Relaxed structures from a DFT study of one impact of a neutral 25 eV Ar atom on α-quartz SiO2(0001) with 9.7 geminal silanols per nm², after 6.3 exchanges per nm² of OH for F; incident along the normal, on a line that passes 0.42 Å from F at the top and 1.70 Å from H 0.1 Å below the top

They can include metastable forms, forms that only their symmetry keeps from distorting, and reference structures, such as a clean host or a free molecule. Many lattices were held, and may come from another functional. Learned potentials proposed many of the starting structures, and made any amorphous part.

A slab (9 F, 19 H, 75 O and 35 Si atoms), relaxed in r2SCAN with the first 49 atoms held:
138
Lattice="6.4392 11.153 0 -12.8783 0 0 0 0 23.5" pbc="T T F"
O -7.98 0.035 2
H 0.004 0.703 2.009
O 0.299 1.628 2
H -4.596 2.296 2.009
O -4.301 3.221 2
H -9.195 3.89 2.009
O -8.9 4.815 2
H -0.916 5.483 2.009
O -0.621 6.408 2
H -5.515 7.076 2.009
O -5.221 8.001 2
H 2.764 8.669 2.009
O 3.058 9.595 2
H -1.836 10.263 2.009
H -6.244 0.006 2.192
H -10.844 1.599 2.192
H -2.565 3.192 2.192
H -7.164 4.786 2.192
H 1.115 6.379 2.192
H -3.485 7.972 2.192
H 4.794 9.565 2.192
O -5.337 0.274 2.441
O -9.937 1.867 2.441
O -1.658 3.46 2.441
O -6.257 5.053 2.441
O 2.022 6.647 2.441
O -2.578 8.24 2.441
O -7.177 9.833 2.441
Si -8.772 0.968 3.098
Si -0.493 2.562 3.098
Si -5.092 4.155 3.098
Si 3.187 5.748 3.098
Si -1.413 7.341 3.098
Si -6.012 8.935 3.098
Si 2.267 10.528 3.098
O -3.202 0.513 3.697
O -7.801 2.107 3.697
O 0.478 3.7 3.697
O -4.122 5.293 3.697
O -8.721 6.887 3.697
O -0.442 8.48 3.697
O -5.042 10.073 3.697
O -0.869 1.538 4.291
O -5.468 3.131 4.291
O -10.068 4.724 4.291
O -1.789 6.317 4.291
O -6.388 7.911 4.291
O 1.891 9.504 4.291
O -2.709 11.097 4.291
Si -2.13 0.724 4.888
Si -6.738 2.334 4.902
Si 1.546 3.918 4.895
Si -3.057 5.514 4.896
Si -7.65 7.098 4.893
Si 0.624 8.701 4.894
Si -3.969 10.288 4.893
O -6.256 0.916 5.502
O -10.843 2.503 5.504
O -2.586 4.094 5.501
O -7.167 5.683 5.5
O 1.116 7.292 5.507
O -3.477 8.87 5.484
O 4.816 10.465 5.484
O -2.843 1.551 6.083
O -7.414 3.168 6.123
O 0.854 4.759 6.093
O -3.751 6.352 6.097
O 4.546 7.928 6.104
O -0.091 9.537 6.084
O -4.635 11.12 6.114
Si -11.125 1.465 6.716
Si -2.887 3.043 6.696
Si -7.442 4.667 6.732
Si 0.82 6.251 6.711
Si -3.779 7.848 6.702
Si 4.496 9.43 6.688
Si -0.121 11.026 6.702
O 0.276 1.66 7.346
O 3.016 9.662 7.288
O -8.01 0.117 7.372
O -4.338 3.264 7.37
O -8.883 4.905 7.427
O -0.637 6.483 7.371
O -5.232 8.111 7.357
O -1.764 3.241 7.842
O -5.445 0.065 7.856
O -10.01 1.696 7.876
O -6.3 4.897 7.862
O 1.943 6.463 7.859
O -2.664 8.058 7.858
O -7.288 9.648 7.864
Si -8.72 0.982 8.541
Si -0.462 2.544 8.483
Si -5.023 4.168 8.529
Si -1.361 7.372 8.516
Si -5.98 8.963 8.512
Si 2.306 10.513 8.468
Si 3.221 5.773 8.56
O -3.127 0.503 9.002
O 0.549 3.685 9.001
O -3.95 5.235 9.093
O -0.358 8.51 9.068
O -5.003 10.111 9.105
O -7.683 2.054 9.164
O -8.679 6.917 9.152
O -6.374 8.001 9.749
O 1.94 9.563 9.721
O -9.153 0.031 9.779
O -0.882 1.632 9.757
O -5.464 3.275 9.801
O 2.763 4.834 9.796
O -1.758 6.462 9.792
Si -2.163 0.796 10.261
Si 1.491 3.977 10.281
Si -2.944 5.513 10.333
Si -7.583 7.112 10.318
Si 0.705 8.692 10.281
Si -3.937 10.287 10.303
Si -6.636 2.329 10.369
F -7.001 5.719 10.78
F -3.352 8.9 10.774
F -10.831 2.611 10.854
O 1.307 7.379 10.947
F 4.812 10.591 10.864
O -5.816 1.056 10.961
O -2.161 4.241 10.965
H -2.601 3.396 11.233
H 0.847 6.551 11.213
H -6.263 0.258 11.305
H -3.945 1.451 11.421
O -2.983 1.66 11.376
H -0.342 4.55 11.398
O 0.619 4.779 11.396
F -0.051 9.592 11.376
F -7.429 3.017 11.546
F -3.778 6.237 11.459
F -8.231 7.789 11.575
F -4.624 10.937 11.556

A slab after an impact (9 F, 19 H, 75 O and 35 Si atoms), relaxed in r2SCAN with the first 49 atoms held:
138
Lattice="6.4392 11.153 0 -12.8783 0 0 0 0 23.5" pbc="T T F"
O -7.98 0.035 2
H 0.004 0.703 2.009
O 0.299 1.628 2
H -4.596 2.296 2.009
O -4.301 3.221 2
H -9.195 3.89 2.009
O -8.9 4.815 2
H -0.916 5.483 2.009
O -0.621 6.408 2
H -5.515 7.076 2.009
O -5.221 8.001 2
H 2.764 8.669 2.009
O 3.058 9.595 2
H -1.836 10.263 2.009
H -6.244 0.006 2.192
H -10.844 1.599 2.192
H -2.565 3.192 2.192
H -7.164 4.786 2.192
H 1.115 6.379 2.192
H -3.485 7.972 2.192
H 4.794 9.565 2.192
O -5.337 0.274 2.441
O -9.937 1.867 2.441
O -1.658 3.46 2.441
O -6.257 5.053 2.441
O 2.022 6.647 2.441
O -2.578 8.24 2.441
O -7.177 9.833 2.441
Si -8.772 0.968 3.098
Si -0.493 2.562 3.098
Si -5.092 4.155 3.098
Si 3.187 5.748 3.098
Si -1.413 7.341 3.098
Si -6.012 8.935 3.098
Si 2.267 10.528 3.098
O -3.202 0.513 3.697
O -7.801 2.107 3.697
O 0.478 3.7 3.697
O -4.122 5.293 3.697
O -8.721 6.887 3.697
O -0.442 8.48 3.697
O -5.042 10.073 3.697
O -0.869 1.538 4.291
O -5.468 3.131 4.291
O -10.068 4.724 4.291
O -1.789 6.317 4.291
O -6.388 7.911 4.291
O 1.891 9.504 4.291
O -2.709 11.097 4.291
Si -2.127 0.727 4.884
Si -6.734 2.287 4.915
Si 1.553 3.92 4.889
Si -3.058 5.511 4.895
Si -7.635 7.085 4.877
Si 0.574 8.803 4.922
Si -3.976 10.312 4.9
O 4.929 10.489 5.443
O -6.289 0.891 5.535
O -10.911 2.498 5.507
O -2.562 4.1 5.513
O -7.122 5.694 5.505
O -3.472 8.906 5.524
O 1.076 7.391 5.61
O -2.851 1.554 6.076
O -7.492 3.192 6.059
O 0.987 4.812 6.143
O -3.75 6.356 6.095
O 4.562 7.917 6.081
O -0.16 9.615 6.088
O -4.691 11.133 6.11
Si 4.54 9.438 6.604
Si -11.277 1.472 6.709
Si -2.969 3.045 6.679
Si -7.528 4.66 6.68
Si 0.716 6.285 6.695
Si -3.786 7.85 6.703
Si -0.237 11.063 6.895
O 3.027 9.731 7.033
O -8.18 0.618 7.1
O -4.446 3.36 7.249
O -9.036 5.045 7.239
O 0.088 1.679 7.265
O -0.763 6.314 7.305
O -5.248 8.108 7.337
O -5.243 0.325 7.667
O -1.945 3.196 7.933
O -2.678 7.994 7.886
O -7.342 9.586 7.876
O -10.309 1.771 7.974
O -6.529 4.786 7.954
O 1.776 6.636 8.091
Si 2.323 10.52 8.247
F -0.599 10.239 8.388
Si -8.905 1.105 8.451
Si -0.607 2.491 8.485
Si -5.205 4.029 8.515
Si 3.196 5.721 8.538
Si -1.499 7.113 8.528
Si -6.028 8.897 8.512
O -3.058 0.277 9.042
O 0.4 3.644 9.012
O -7.999 2.206 9.228
O -4.276 5.118 9.249
O -8.731 6.833 9.185
O -0.303 7.931 9.228
O 1.926 9.278 9.242
O -5.121 10.05 9.175
Si 1.262 7.856 9.427
O -9.243 0.002 9.593
O -5.534 2.921 9.638
O -10.157 4.653 9.63
O -1.972 6.142 9.702
O -6.396 7.854 9.695
O -0.919 1.552 9.772
H -0.088 11.04 9.934
Si 1.451 3.841 10.213
Si -3.919 10.223 10.236
Si -2.137 0.638 10.297
Si -6.762 2.078 10.269
Si -7.587 7.003 10.326
Si -3.173 5.335 10.405
O -6.273 0.57 10.599
F -3.271 8.827 10.596
F -10.9 2.478 10.794
F -7.071 5.587 10.783
O 1.78 7.182 10.77
F 4.91 10.494 10.961
O -2.428 4.062 11.054
H 1.317 6.395 11.149
H -2.844 3.203 11.297
O -3.02 1.452 11.406
O 0.762 4.746 11.383
H -3.937 1.137 11.511
H -0.189 4.58 11.546
F -3.836 6.205 11.546
F -8.198 7.707 11.583
F -4.482 10.82 11.577
F -7.147 2.736 11.653
